Relaxed structures from a DFT study of vanadium (V, which isn't a vacancy) on Ga's site in GaAl3P4 (P-43m)

They can include metastable forms and reference structures, such as a clean host or a free molecule. Learned potentials proposed many of the starting structures, and made any amorphous part.

A periodic cell (Al18Ga5P24V, charge +2), relaxed in r2SCAN with forces of up to 0.14 eV/Å left:
48
Lattice="-5.4726 -5.4726 5.4726 -5.4726 5.4726 5.4726 -5.4726 0 -10.9453" pbc="T T T"
P -6.844 1.379 -6.83
Al -8.175 -2.71 -5.513
Ga -5.471 -0.005 -5.46
Al -8.191 2.726 -5.423
P -9.609 -4.129 -4.138
P -6.841 -1.378 -4.1
P -9.571 1.356 -4.105
Al -2.764 -0.037 -2.763
Al -10.981 -2.71 -2.712
Al -8.196 -0.007 -2.732
Al -10.886 2.724 -2.721
Al -5.474 2.726 -2.735
P -6.842 -4.1 -1.379
P -9.561 -1.38 -1.38
P -4.117 -1.364 -1.37
P -12.301 1.379 -1.38
P -6.842 1.367 -1.368
P -9.573 4.114 -1.362
Al -8.208 -2.75 -0.003
Ga -10.921 -0.002 -0.011
Ga -5.49 -0.004 0.002
Al -8.207 2.727 -0.003
P -1.329 -1.328 1.331
P -9.574 -4.1 1.371
P -12.296 -1.36 1.361
P -6.852 -1.381 1.372
P -9.571 1.368 1.363
P -4.116 1.379 1.374
P -6.841 4.116 1.355
Al -5.433 -2.711 2.705
Al -8.218 -0.009 2.724
Al -10.943 2.725 2.727
Al -5.529 2.725 2.714
Al -13.651 -0.037 2.755
Al -2.757 0.052 2.758
P -6.806 -4.132 4.134
P -9.574 -1.379 4.092
P -4.095 -1.366 4.096
P -6.844 1.355 4.099
Al -8.224 2.724 5.417
V -5.474 -5.461 5.474
Al -8.24 -2.71 5.507
Ga -10.942 -0.005 5.451
Ga -5.471 0.008 5.469
P -6.847 -1.362 6.844
P -9.572 1.377 6.827
Al -8.184 0.053 8.18
P -9.619 -1.324 9.612

A periodic cell (Al18Ga5P24V, atomic moments summing to 1.8 μB), relaxed in r2SCAN:
48
Lattice="-5.4726 -5.4726 5.4726 -5.4726 5.4726 5.4726 -5.4726 0 -10.9453" pbc="T T T"
P -6.836 1.368 -6.846
Al -8.197 -2.723 -5.48
Ga -5.469 -0.003 -5.48
Al -8.2 2.731 -5.472
P -9.558 -4.086 -4.092
P -6.836 -1.364 -4.103
P -9.573 1.368 -4.106
Al -10.946 -2.724 -2.732
Al -8.205 0.004 -2.74
Al -2.746 0.001 -2.749
Al -10.938 2.731 -2.733
Al -5.473 2.736 -2.739
P -6.835 -4.098 -1.366
P -9.568 -1.363 -1.371
P -4.103 -1.37 -1.376
P -12.313 1.369 -1.369
P -6.839 1.37 -1.37
P -9.569 4.104 -1.374
Al -8.207 -2.734 -0.004
Ga -10.944 -0.003 -0.002
Ga -5.47 -0.002 -0.005
Al -8.208 2.737 -0.003
P -9.579 -4.098 1.359
P -12.311 -1.369 1.369
P -6.844 -1.364 1.363
P -9.576 1.37 1.363
P -4.102 1.369 1.364
P -6.845 4.104 1.366
Al -5.469 -2.726 2.725
Al -13.669 0.001 2.742
Al -8.209 0.004 2.731
Al -2.743 0.004 2.741
Al -10.942 2.736 2.732
Al -5.477 2.732 2.728
P -6.858 -4.087 4.087
P -9.578 -1.364 4.095
P -4.103 -1.368 4.101
P -6.842 1.367 4.1
V -5.473 -5.465 5.472
Al -8.219 -2.723 5.473
Ga -10.945 -0.004 5.472
Ga -5.471 0.001 5.469
Al -8.214 2.73 5.466
P -6.84 -1.366 6.838
P -9.579 1.368 6.84
P -6.855 4.089 6.852
Al -8.2 0.006 8.198
P -9.562 -1.381 9.562

A periodic cell (Al18Ga5P24V, charge -2, atomic moments summing to 2.6 μB), relaxed in r2SCAN:
48
Lattice="-5.4726 -5.4726 5.4726 -5.4726 5.4726 5.4726 -5.4726 0 -10.9453" pbc="T T T"
P -6.889 -1.385 -9.526
P -6.851 1.363 -6.852
Al -8.219 -2.761 -5.459
Ga -5.475 0.008 -5.497
Al -8.216 2.761 -5.505
P -9.533 -4.099 -4.064
P -6.838 -1.356 -4.116
P -9.577 1.387 -4.11
Al -8.214 0.014 -2.753
Al -10.925 -2.759 -2.749
Al -5.478 -2.724 -2.736
Al -13.664 -0.031 -2.743
Al -2.738 0.029 -2.748
Al -10.97 2.752 -2.74
P -9.572 -1.355 -1.373
P -4.096 -1.367 -1.385
P -12.308 1.353 -1.364
P -6.842 1.38 -1.378
P -9.567 4.103 -1.377
P -6.824 -4.091 -1.348
Al -8.205 -2.718 -0.001
Ga -10.947 -0.005 0.005
Ga -5.464 0.001 -0.014
Al -8.209 2.743 -0.003
P -9.592 -4.09 1.343
P -12.319 -1.367 1.378
P -6.835 -1.352 1.365
P -9.575 1.378 1.372
P -4.105 1.359 1.36
P -6.85 4.101 1.37
Al -5.483 -2.761 2.739
Al -10.939 -2.724 2.729
Al -13.677 0.029 2.741
Al -8.199 0.013 2.744
Al -2.751 -0.03 2.737
Al -5.446 2.755 2.74
P -6.875 -4.099 4.052
P -9.576 -1.358 4.106
P -4.115 -1.386 4.111
P -6.841 1.386 4.106
Al -8.193 -2.761 5.447
Ga -10.942 0.002 5.488
Ga -5.471 -0.013 5.469
Al -8.205 2.757 5.498
V -5.48 5.462 5.479
P -6.826 -1.384 6.826
P -9.565 1.356 6.842
P -9.535 -1.37 9.528

A periodic cell (Al18Ga5P24V, charge -1, atomic moments summing to 2.3 μB), relaxed in r2SCAN:
48
Lattice="-5.4726 -5.4726 5.4726 -5.4726 5.4726 5.4726 -5.4726 0 -10.9453" pbc="T T T"
P -6.832 1.368 -6.857
Al -8.205 -2.735 -5.465
Ga -5.462 0.006 -5.496
Al -8.193 2.742 -5.5
V -10.954 5.377 -5.458
P -9.561 -4.088 -4.118
P -6.826 -1.35 -4.115
P -9.57 1.385 -4.113
Al -10.921 -2.744 -2.756
Al -13.651 -0.005 -2.761
Al -8.207 0.011 -2.75
Al -5.475 -2.727 -2.741
Al -2.731 0.037 -2.725
Al -10.954 2.736 -2.73
P -6.835 -4.097 -1.365
P -9.567 -1.357 -1.371
P -4.101 -1.367 -1.382
P -12.309 1.364 -1.363
P -6.841 1.375 -1.374
P -9.558 4.108 -1.384
Al -8.206 -2.726 -0.003
Ga -10.946 -0.004 0
Ga -5.467 0.001 -0.009
Al -8.208 2.743 -0.003
P -9.578 -4.095 1.358
P -12.313 -1.368 1.375
P -6.843 -1.354 1.361
P -1.458 -1.409 1.446
P -9.575 1.374 1.367
P -4.106 1.369 1.359
P -6.858 4.108 1.377
Al -10.939 -2.728 2.733
Al -5.489 -2.743 2.745
Al -13.682 0.036 2.719
Al -8.205 0.01 2.741
Al -5.46 2.742 2.729
Al -2.767 -0.002 2.756
P -6.839 -4.093 4.106
P -9.582 -1.356 4.105
P -4.119 -1.373 4.115
P -6.846 1.384 4.106
Al -8.202 -2.742 5.453
Ga -10.952 -0.002 5.484
Ga -5.472 -0.001 5.469
Al -8.231 2.733 5.491
P -6.823 -1.374 6.823
P -9.588 1.359 6.85
P -9.505 -1.386 9.506

A periodic cell (Al18Ga5P24V, charge +1, atomic moments summing to 1 μB), relaxed in r2SCAN:
48
Lattice="-5.4726 -5.4726 5.4726 -5.4726 5.4726 5.4726 -5.4726 0 -10.9453" pbc="T T T"
Al -8.209 0.028 -8.207
P -6.833 1.369 -6.838
Al -8.18 -2.711 -5.501
Ga -5.463 -0.003 -5.466
Al -8.193 2.723 -5.447
P -9.593 -4.086 -4.132
P -6.836 -1.368 -4.104
P -9.569 1.358 -4.102
Al -10.963 -2.715 -2.719
Al -8.198 -0.003 -2.733
Al -2.744 -0.017 -2.745
Al -10.913 2.723 -2.727
Al -5.473 2.734 -2.734
P -6.846 -4.097 -1.381
P -9.565 -1.369 -1.372
P -4.108 -1.369 -1.374
P -12.308 1.37 -1.374
P -6.84 1.37 -1.367
P -9.571 4.109 -1.37
Al -8.207 -2.74 -0.004
Ga -10.934 -0.003 -0.004
Ga -5.478 -0.004 -0.003
Al -8.207 2.736 -0.004
P -9.57 -4.096 1.373
P -12.306 -1.367 1.366
P -6.847 -1.37 1.365
P -9.573 1.371 1.361
P -4.108 1.372 1.367
P -6.844 4.11 1.363
Al -5.452 -2.716 2.712
Al -13.671 -0.017 2.737
Al -8.215 -0.003 2.725
Al -10.943 2.733 2.726
Al -5.503 2.726 2.72
P -6.821 -4.089 4.127
P -9.577 -1.368 4.095
P -4.093 -1.363 4.09
P -6.845 1.359 4.096
P -4.133 4.096 4.133
Al -8.223 2.72 5.441
V -5.474 -5.461 5.475
Al -8.232 -2.711 5.494
Ga -10.951 -0.005 5.457
Ga -5.47 0.006 5.468
P -6.849 -1.359 6.849
P -9.584 1.367 6.833
P -6.817 4.092 6.812
Al -8.207 0.028 8.2

A periodic cell (Al36Ga11P48V, charge +2), relaxed in r2SCAN:
96
Lattice="5.4726 10.9453 5.4726 5.4726 5.4726 -10.9453 -5.4726 10.9453 -5.4726" pbc="T T T"
Al 0.048 13.668 -13.657
P 1.368 15.061 -12.299
Al 2.72 8.24 -10.898
Ga 0.003 10.962 -10.937
Al 2.746 13.688 -10.933
Ga 0.001 16.426 -10.925
Al 2.735 19.152 -10.938
P 4.109 9.599 -9.578
P 1.37 12.325 -9.571
P -1.372 15.058 -9.572
P 4.1 15.064 -9.571
P 1.371 17.793 -9.572
P 4.103 20.526 -9.576
Al 2.712 5.528 -8.184
Al -0.004 8.228 -8.197
Al 5.431 8.239 -8.188
Al -2.711 11.001 -8.233
Al 2.736 10.962 -8.2
Al 0.009 13.701 -8.21
Al 5.465 13.687 -8.218
Al 2.73 16.424 -8.202
Al 5.465 19.154 -8.208
Al 2.736 21.889 -8.214
P 4.101 23.271 -6.855
P 4.107 6.85 -6.83
P 1.373 9.585 -6.844
P 6.848 9.57 -6.848
P -1.358 12.323 -6.839
P 4.106 12.329 -6.843
P 1.371 15.056 -6.831
P 6.826 15.066 -6.839
P 4.095 17.799 -6.841
P 1.368 20.53 -6.844
P 6.847 20.514 -6.842
Al 2.748 2.755 -5.477
Ga 0.009 5.488 -5.47
Al 2.736 8.228 -5.464
Ga 0.02 10.955 -5.472
Ga 5.467 10.951 -5.482
Al -2.714 13.712 -5.513
Al 2.737 13.686 -5.468
Al 8.187 13.672 -5.521
Ga -0.009 16.424 -5.478
Ga 5.451 16.43 -5.471
Al 2.721 19.158 -5.477
Al -2.712 8.196 -5.425
P -4.152 12.282 -4.152
P 1.373 6.853 -4.103
P -1.353 9.588 -4.106
P 4.114 9.583 -4.103
P 1.373 12.321 -4.102
P 6.857 12.328 -4.112
P -1.374 15.044 -4.097
P 4.102 15.058 -4.105
P 9.612 15.093 -4.133
P 1.361 17.8 -4.087
P 6.829 17.798 -4.104
P 4.086 20.525 -4.101
Al 0.048 2.768 -2.753
Al 5.467 13.684 -2.751
Al -0.049 19.144 -2.759
Al -2.723 5.473 -2.723
Al 2.745 5.49 -2.737
Al 0.012 8.215 -2.726
Al 5.477 8.213 -2.736
Al -2.713 10.912 -2.713
Al 2.743 10.95 -2.743
Al 0.007 13.679 -2.737
Al 2.732 16.417 -2.736
P 1.369 4.126 -1.363
P -1.37 6.856 -1.37
P 4.102 6.856 -1.367
P 1.375 9.591 -1.372
P -1.377 12.326 -1.377
P 4.103 12.326 -1.377
P 1.369 15.054 -1.37
P 6.844 15.051 -1.387
P -1.371 17.78 -1.371
P 4.09 17.798 -1.37
P 1.337 20.566 -1.333
Ga 0.002 5.501 0.002
Al 2.728 8.215 -0.008
Ga -0.002 10.94 -0.001
Ga 5.474 10.957 -0.021
Al 2.736 13.681 -0.008
Ga -0.001 16.405 -0.001
V 0.003 21.88 0.003
P 1.372 6.855 1.372
P 4.106 9.594 1.353
P 1.376 12.325 1.376
P 6.841 12.325 1.357
P 4.104 15.04 1.375
P 1.37 17.777 1.37
Al 2.725 5.47 2.725
Al 2.713 10.912 2.714
P 4.157 12.274 4.156

A periodic cell (Al36Ga11P48V, atomic moments summing to 1.8 μB), relaxed in r2SCAN:
96
Lattice="5.4726 10.9453 5.4726 5.4726 5.4726 -10.9453 -5.4726 10.9453 -5.4726" pbc="T T T"
Al 0 13.679 -13.675
P 1.37 15.053 -12.314
Al 2.736 8.211 -10.943
Ga 0.001 10.95 -10.947
Al 2.736 13.684 -10.945
Ga 0 16.421 -10.945
Al 2.737 19.155 -10.946
P 4.105 9.58 -9.578
P 1.372 12.316 -9.576
P -1.369 15.05 -9.577
P 4.105 15.051 -9.578
P 1.372 17.79 -9.575
P 4.106 20.522 -9.577
Al 2.728 5.475 -8.205
Al -0.003 8.212 -8.209
Al 5.472 8.213 -8.205
Al -2.732 10.948 -8.216
Al 2.737 10.944 -8.21
Al 0.002 13.681 -8.21
Al 5.472 13.683 -8.209
Al 2.738 16.417 -8.209
Al 5.476 19.155 -8.209
Al 2.739 21.891 -8.209
P 4.1 6.845 -6.844
P 1.369 9.578 -6.843
P 6.837 9.58 -6.838
P -1.371 12.319 -6.845
P 4.099 12.318 -6.845
P 1.37 15.049 -6.844
P 6.84 15.052 -6.843
P 4.099 17.794 -6.845
P 1.369 20.526 -6.842
P 6.842 20.521 -6.837
P 4.1 23.261 -6.839
Al 2.735 2.74 -5.474
Ga -0.002 5.478 -5.472
Al -2.731 8.207 -5.472
Al 2.735 8.209 -5.471
Ga 0.001 10.948 -5.474
Ga 5.468 10.948 -5.471
Al -2.733 13.686 -5.473
Al 2.737 13.684 -5.471
Al 8.202 13.679 -5.472
Ga 0.002 16.421 -5.477
Ga 5.471 16.422 -5.474
Al 2.736 19.159 -5.471
P 1.37 6.844 -4.101
P -1.369 9.581 -4.103
P 4.102 9.576 -4.103
P -4.099 12.325 -4.098
P 1.37 12.317 -4.101
P 6.839 12.313 -4.101
P 9.563 15.04 -4.09
P -1.365 15.053 -4.108
P 4.103 15.053 -4.103
P 1.372 17.786 -4.106
P 6.839 17.792 -4.102
P 4.107 20.528 -4.109
Al 0.003 2.74 -2.738
Al 2.735 5.471 -2.736
Al 0.001 8.212 -2.738
Al 5.474 8.211 -2.736
Al -2.734 10.95 -2.734
Al 2.736 10.944 -2.735
Al -0.001 13.683 -2.736
Al 5.473 13.686 -2.736
Al -2.736 16.413 -2.736
Al 2.736 16.418 -2.733
Al 0 19.151 -2.742
P 1.368 4.107 -1.368
P -1.374 6.847 -1.375
P 4.1 6.846 -1.373
P 1.368 9.578 -1.368
P -1.369 12.316 -1.37
P 4.1 12.321 -1.373
P 1.368 15.05 -1.367
P 6.836 15.055 -1.365
P -1.374 17.791 -1.373
P 4.105 17.79 -1.371
P 1.381 20.513 -1.381
Ga -0.001 5.479 -0.001
Al 2.737 8.211 0
Ga 0 10.949 0
Ga 5.471 10.95 -0.001
Al 2.736 13.681 0.004
Ga 0 16.424 0.001
V 0.001 21.878 0.003
P 1.372 6.844 1.372
P 4.103 9.58 1.369
P 1.369 12.313 1.37
P 6.843 12.318 1.367
P 4.107 15.049 1.369
P 1.373 17.791 1.373
Al 2.735 10.949 2.736
Al 2.736 16.412 2.736
P 4.102 12.322 4.1

A periodic cell (Al36Ga11P48V, charge -1, atomic moments summing to 2.3 μB), relaxed in r2SCAN:
96
Lattice="5.4726 10.9453 5.4726 5.4726 5.4726 -10.9453 -5.4726 10.9453 -5.4726" pbc="T T T"
P 4.099 12.309 -12.316
P 1.372 15.047 -12.313
P 4.104 23.271 -12.312
Al 2.732 13.678 -10.946
Ga -0.002 16.414 -10.95
Al 2.74 19.154 -10.947
P 4.105 9.567 -9.575
P 1.37 12.311 -9.57
P -1.37 15.041 -9.575
P 4.105 15.044 -9.577
P 1.372 17.786 -9.578
P 4.101 20.525 -9.574
Al 5.499 8.194 -8.216
Al 2.738 10.932 -8.21
Al -0.005 13.671 -8.203
Al 5.479 13.68 -8.205
Al 2.736 16.411 -8.211
Al 8.189 16.422 -8.227
Al 0.001 19.148 -8.208
Al 5.473 19.153 -8.211
Al 2.734 21.889 -8.202
Al 5.461 24.631 -8.211
P 4.103 6.839 -6.852
P 9.478 17.869 -6.935
P 1.369 9.567 -6.841
P 6.842 9.58 -6.838
P -1.379 12.311 -6.843
P 4.102 12.313 -6.847
P 1.369 15.044 -6.841
P 6.846 15.046 -6.84
P 4.102 17.784 -6.846
P 1.367 20.515 -6.838
P 6.825 20.535 -6.842
P 4.097 23.259 -6.835
Al 2.743 8.198 -5.477
Ga -0.004 10.942 -5.474
Ga 5.474 10.944 -5.471
Al 2.736 13.675 -5.471
Ga 0.003 16.418 -5.47
Ga 5.479 16.416 -5.473
Al 2.739 19.148 -5.469
Al 8.189 19.166 -5.482
Ga 5.463 21.896 -5.474
Al -2.742 13.667 -5.446
Al 8.223 13.693 -5.444
P 1.374 6.839 -4.102
P -1.366 9.573 -4.101
P 4.104 9.572 -4.103
P -4.081 12.307 -4.082
P 1.367 12.313 -4.099
P 6.838 12.309 -4.103
P 4.107 15.042 -4.106
P 9.589 15.036 -4.088
P -1.365 15.054 -4.104
P 1.369 17.783 -4.105
P 6.851 17.779 -4.102
P 4.111 20.517 -4.111
Al 2.734 5.461 -2.733
Al -0.002 8.204 -2.738
Al 2.735 10.939 -2.735
Al -2.74 10.952 -2.741
Al -0.003 13.681 -2.732
Al 5.476 13.676 -2.732
Al -2.725 16.418 -2.725
Al 2.743 16.416 -2.738
Al 8.219 16.384 -2.742
Al 5.476 19.144 -2.744
Al 0.027 19.166 -2.719
Al 2.73 21.856 -2.725
P 1.37 4.094 -1.367
P 4.099 6.841 -1.37
P 1.368 9.572 -1.368
P -1.37 12.311 -1.369
P 4.1 12.311 -1.369
P 6.835 15.044 -1.36
P 1.37 15.052 -1.372
P 4.111 17.787 -1.376
P 1.385 20.508 -1.354
Ga 0 5.465 0.001
Al 2.739 8.207 0.008
Ga 5.471 10.942 0.008
Ga -0.008 10.95 -0.008
Al 2.733 13.68 0.001
Al 8.202 13.67 0.004
Ga 0.001 16.425 0.001
Ga 5.471 16.423 -0.01
Al 2.736 19.157 -0.011
P 1.373 6.834 1.375
P 4.104 9.573 1.375
P 1.352 12.312 1.352
P 6.843 12.307 1.379
P 4.105 15.06 1.352
P 1.372 17.791 1.372
Al 5.461 13.692 2.719
Al 2.731 16.412 2.73
V 5.409 11.018 5.409

A periodic cell (Al36Ga11P48V, charge +1, atomic moments summing to 1 μB), relaxed in r2SCAN:
96
Lattice="5.4726 10.9453 5.4726 5.4726 5.4726 -10.9453 -5.4726 10.9453 -5.4726" pbc="T T T"
V 0.003 16.409 -16.411
Al 0.026 13.668 -13.661
P 1.37 15.056 -12.307
Al 2.723 8.229 -10.916
Ga 0 10.953 -10.937
Al -2.728 13.689 -10.949
Al 2.742 13.685 -10.938
Ga 0 16.422 -10.937
Al 2.734 19.153 -10.941
P 4.104 9.592 -9.574
P 1.369 12.321 -9.574
P -1.37 15.054 -9.576
P 4.103 15.057 -9.573
P 1.369 17.79 -9.574
P 4.103 20.522 -9.576
Al 2.73 5.499 -8.202
Al -0.005 8.216 -8.199
Al 5.448 8.229 -8.192
Al -2.731 10.972 -8.213
Al 2.733 10.955 -8.203
Al 0.004 13.69 -8.21
Al 5.469 13.685 -8.213
Al 2.733 16.42 -8.205
Al 5.469 19.154 -8.207
Al 2.735 21.887 -8.211
P 4.101 6.846 -6.837
P 1.369 9.581 -6.842
P 6.843 9.576 -6.842
P -1.365 12.319 -6.844
P 4.103 12.324 -6.844
P 1.37 15.051 -6.838
P 6.834 15.06 -6.841
P 4.097 17.795 -6.841
P 9.611 17.793 -6.803
P 1.367 20.526 -6.841
P 6.841 20.518 -6.839
P 4.101 23.26 -6.846
Ga 0.008 5.479 -5.472
Al 2.734 8.218 -5.467
Ga 5.466 10.947 -5.476
Ga 0.008 10.95 -5.471
Al -2.719 13.702 -5.496
Al 2.737 13.684 -5.47
Al 8.19 13.669 -5.498
Ga -0.004 16.42 -5.478
Ga 5.462 16.425 -5.471
Al 2.727 19.155 -5.472
Al -2.716 8.196 -5.445
P 1.371 6.848 -4.102
P -1.362 9.584 -4.102
P 4.107 9.579 -4.103
P -4.134 12.33 -4.135
P 1.371 12.318 -4.103
P 6.845 12.316 -4.107
P -1.369 15.05 -4.102
P 9.597 15.044 -4.124
P 4.104 15.054 -4.104
P 1.365 17.788 -4.098
P 6.835 17.792 -4.1
P 4.089 20.523 -4.096
Al -0.026 19.143 -2.753
Al 0.028 2.755 -2.748
Al -2.729 5.471 -2.727
Al 2.742 5.482 -2.738
Al 0.006 8.213 -2.73
Al 5.474 8.211 -2.736
Al -2.732 10.931 -2.731
Al 2.739 10.946 -2.74
Al 0.003 13.681 -2.738
Al 5.471 13.682 -2.744
Al 2.734 16.414 -2.735
P 1.371 4.118 -1.368
P -1.371 6.851 -1.37
P 4.101 6.851 -1.369
P 1.372 9.584 -1.37
P -1.378 12.322 -1.378
P 4.103 12.321 -1.375
P 1.368 15.05 -1.369
P 6.848 15.05 -1.382
P -1.373 17.782 -1.373
P 4.099 17.788 -1.37
P 1.348 20.517 -1.343
Ga 0.001 5.487 0.001
Al 2.732 8.212 -0.003
Ga -0.001 10.943 0
Ga 5.473 10.952 -0.01
Al 2.737 13.68 -0.003
Ga -0.001 16.411 0
P 1.371 6.849 1.371
P 4.104 9.587 1.362
P 1.378 12.32 1.378
P 6.844 12.319 1.363
P 4.105 15.044 1.37
P 1.372 17.779 1.373
Al 2.729 5.468 2.73
Al 2.733 10.93 2.734

A periodic cell (Al18Ga5P24V, charge +2), relaxed in HSE06:
48
Lattice="-5.4726 -5.4726 5.4726 -5.4726 5.4726 5.4726 -5.4726 0 -10.9453" pbc="T T T"
Al -8.218 0.058 -8.195
P -6.845 1.379 -6.821
Al -8.183 -2.718 -5.524
Ga -5.473 -0.003 -5.444
Al -8.197 2.736 -5.421
P -9.626 -4.144 -4.154
P -6.855 -1.389 -4.102
P -9.571 1.359 -4.107
Al -2.756 -0.045 -2.753
Al -10.993 -2.718 -2.72
Al -8.202 -0.009 -2.734
Al -10.88 2.735 -2.728
Al -5.474 2.726 -2.731
P -6.851 -4.101 -1.392
P -9.564 -1.394 -1.389
P -4.124 -1.362 -1.366
P -12.297 1.382 -1.39
P -6.848 1.365 -1.372
P -9.575 4.12 -1.356
Al -8.207 -2.753 -0.003
Ga -10.915 -0.002 -0.018
Ga -5.499 -0.002 0.008
Al -8.206 2.73 -0.004
P -1.313 -1.313 1.313
P -6.838 4.121 1.349
P -9.564 -4.1 1.385
P -12.29 -1.361 1.358
P -6.849 -1.393 1.382
P -9.566 1.365 1.363
P -4.122 1.382 1.383
Al -5.424 -2.72 2.713
Al -13.658 -0.045 2.744
Al -8.212 -0.009 2.727
Al -10.942 2.725 2.722
Al -5.534 2.736 2.72
P -9.558 -1.389 4.095
P -4.089 -1.358 4.088
P -6.842 1.359 4.099
P -6.789 -4.147 4.151
Ga -10.939 -0.004 5.436
Al -8.219 2.733 5.413
V -5.476 -5.457 5.477
Al -8.231 -2.718 5.519
Ga -5.47 0.009 5.468
P -6.852 -1.353 6.849
P -9.57 1.377 6.819
Al -8.196 0.057 8.188
P -9.64 -1.305 9.633

A periodic cell (Al18Ga5P24V, charge +1, net moment 1 μB), relaxed in HSE06:
48
Lattice="-5.4726 -5.4726 5.4726 -5.4726 5.4726 5.4726 -5.4726 0 -10.9453" pbc="T T T"
Al -8.201 0.03 -8.214
P -6.836 1.37 -6.834
P -9.611 4.1 -6.802
Al -8.186 -2.715 -5.505
Ga -5.461 0.002 -5.459
Al -8.196 2.726 -5.445
P -9.602 -4.09 -4.143
P -6.842 -1.371 -4.107
P -9.569 1.358 -4.103
Al -10.971 -2.719 -2.727
Al -8.203 -0.006 -2.734
Al -2.734 -0.02 -2.734
Al -10.908 2.73 -2.731
Al -5.469 2.733 -2.734
P -6.857 -4.1 -1.391
P -9.571 -1.379 -1.377
P -4.113 -1.367 -1.371
P -12.305 1.375 -1.379
P -6.842 1.37 -1.374
P -9.571 4.111 -1.366
Al -8.206 -2.741 -0.003
Ga -10.93 0 -0.008
Ga -5.483 0.001 -0.001
Al -8.207 2.733 -0.003
P -9.558 -4.1 1.383
P -12.301 -1.366 1.364
P -6.841 -1.378 1.371
P -9.572 1.37 1.367
P -4.111 1.375 1.374
P -6.843 4.113 1.358
Al -5.444 -2.722 2.719
Al -13.68 -0.02 2.726
Al -8.211 -0.006 2.726
Al -10.946 2.734 2.726
Al -5.507 2.732 2.725
P -6.814 -4.092 4.138
P -9.572 -1.371 4.099
P -4.087 -1.357 4.086
P -6.845 1.357 4.096
Ga -10.952 0.002 5.45
Al -8.22 2.723 5.437
V -5.476 -5.463 5.476
Al -8.229 -2.715 5.499
Ga -5.47 0.004 5.469
P -9.579 1.367 6.83
P -6.811 4.094 6.803
P -6.856 -1.353 6.852
Al -8.214 0.029 8.209

A periodic cell (Al18Ga5P24V, net moment 2 μB), relaxed in HSE06:
48
Lattice="-5.4726 -5.4726 5.4726 -5.4726 5.4726 5.4726 -5.4726 0 -10.9453" pbc="T T T"
P -6.836 1.368 -6.846
Al -8.197 -2.723 -5.48
Ga -5.469 -0.003 -5.48
Al -8.2 2.731 -5.472
P -9.558 -4.086 -4.092
P -6.836 -1.364 -4.103
P -9.573 1.368 -4.106
Al -10.946 -2.724 -2.732
Al -8.205 0.004 -2.74
Al -2.746 0.001 -2.749
Al -10.938 2.731 -2.733
Al -5.473 2.736 -2.739
P -6.835 -4.098 -1.366
P -9.568 -1.363 -1.371
P -4.103 -1.37 -1.376
P -12.313 1.369 -1.369
P -6.839 1.37 -1.37
P -9.569 4.104 -1.374
Al -8.207 -2.734 -0.004
Ga -10.944 -0.003 -0.002
Ga -5.47 -0.002 -0.005
Al -8.208 2.737 -0.003
P -9.579 -4.098 1.359
P -12.311 -1.369 1.369
P -6.844 -1.364 1.363
P -9.576 1.37 1.363
P -4.102 1.369 1.364
P -6.845 4.104 1.366
Al -5.469 -2.726 2.725
Al -13.669 0.001 2.742
Al -8.209 0.004 2.731
Al -2.743 0.004 2.741
Al -10.942 2.736 2.732
Al -5.477 2.732 2.728
P -6.858 -4.087 4.087
P -9.578 -1.364 4.095
P -4.103 -1.368 4.101
P -6.842 1.367 4.1
V -5.473 -5.465 5.472
Al -8.219 -2.723 5.473
Ga -10.945 -0.004 5.472
Ga -5.471 0.001 5.469
Al -8.214 2.73 5.466
P -6.84 -1.366 6.838
P -9.579 1.368 6.84
P -6.855 4.089 6.852
Al -8.2 0.006 8.198
P -9.562 -1.381 9.562

A periodic cell (Al18Ga5P24V, charge -1, net moment 3 μB), relaxed in HSE06:
48
Lattice="-5.4726 -5.4726 5.4726 -5.4726 5.4726 5.4726 -5.4726 0 -10.9453" pbc="T T T"
P -6.821 1.361 -6.856
P -9.584 -1.359 -6.832
Al -8.216 -2.74 -5.464
Ga -5.458 0.003 -5.487
Al -8.192 2.735 -5.507
P -9.554 -4.091 -4.105
P -6.836 -1.355 -4.117
P -9.575 1.391 -4.113
Al -10.924 -2.745 -2.766
Al -13.66 -0.002 -2.752
Al -8.214 0.012 -2.752
Al -5.475 -2.721 -2.739
Al -2.731 0.034 -2.736
Al -10.965 2.731 -2.725
P -6.837 -4.088 -1.361
P -14.974 -1.394 -1.438
P -9.58 -1.358 -1.379
P -4.094 -1.368 -1.379
P -12.308 1.358 -1.352
P -6.842 1.38 -1.383
P -9.563 4.105 -1.385
Al -8.204 -2.711 -0.004
Ga -10.942 -0.003 0.009
Ga -5.471 0 -0.016
Al -8.209 2.743 -0.004
P -4.106 1.364 1.347
P -9.573 -4.086 1.354
P -12.321 -1.37 1.371
P -6.83 -1.357 1.371
P -9.572 1.378 1.376
P -6.852 4.101 1.375
P -1.464 -1.422 1.454
Al -10.94 -2.722 2.729
Al -13.68 0.035 2.726
Al -8.2 0.01 2.743
Al -2.76 0.002 2.749
Al -5.445 2.741 2.725
Al -5.483 -2.745 2.755
P -6.852 -4.092 4.091
P -9.577 -1.359 4.107
P -6.838 1.391 4.103
Al -8.193 -2.742 5.453
Ga -10.954 -0.003 5.48
Ga -5.473 0.002 5.469
Al -8.23 2.728 5.494
V -5.488 5.377 5.489
P -6.83 -1.36 6.827
P -9.593 1.355 6.847
